Computed values

Calculations on Tm4N2S3 (C2/m) with r2SCAN yield a volume per atom of 20.1 Å³/atom.
Calculations on Mg2SbH (P21/m) with r2SCAN yield a volume per atom of 22.5 Å³/atom.
Calculations on BaPdAuSb2 (P21/m) with r2SCAN+rVV10 yield a volume per atom of 25.0 Å³/atom.
Calculations on LaPS4 (P21/m) with r2SCAN+rVV10 yield a volume per atom of 25.1 Å³/atom.